First-principles data

We ran r2SCAN on HSE06 geometries on the La–Cu complex (La_Hf–Cuᵢ) in baddeleyite-type hafnium(IV) oxide (charge +1, spin 1/2, about C1 symmetry, nucleus: Hf with 7 O at 2.06 to 2.21 Å and 1 Cu at 2.56 Å, 2.56 Å from the atom with the most spin) (remark: hardly checked against measurements for such a metal; the isotropic part lacks core polarization) and found that its ¹⁷⁷Hf isotropic hyperfine parameter a_iso is -5.89 MHz and its dipolar ¹⁷⁷Hf hyperfine coupling constant T (A∥ = a_iso + 2T) is -0.31 MHz.